Computed values

When P at the Si position (PSi) (site 3 of 3) in GeSi₃ [Pmma, #51] (1 in 24) is calculated with TPSS (remark: doubtful: it includes the strain energy of another functional's geometry), the substitution energy is 0.29 eV.